{"compound": "BaCuZnAl", "space_group": "R3m, No. 160", "system": "neutral copper vacancy defect (VCu), 32-atom supercell, elemental reference states", "method": "optB88-vdW", "remark": "doubtful: it includes the strain energy of another functional's geometry", "E_f [eV]": 0.63}
{"compound": "Sb3O4Cl", "space_group": "P2/c", "system": "neutral Cl vacancy, 32-atom cell, from the pure elements", "method": "DFT (LDA)", "remark": "doubtful: it includes the strain energy of another functional's geometry", "E_f [eV]": 3.59}